## Al2 N4 Sc1 Y1 in Pmm2
LDA results
mean atomic volume: 10 Å3/atom

## Cd2 Co1 in Fddd
PET-OMat-S (machine-learned potential) results
G_VRH: 24.94 GPa
Young's modulus (Voigt–Reuss–Hill average): 66.91 GPa
VRH Poisson's ratio: 0.342
longitudinal sound speed in the polycrystalline material: 3.470 km/s
transverse elastic wave velocity in the polycrystal: 1.702 km/s
θD from the mean sound velocity: 216.2 K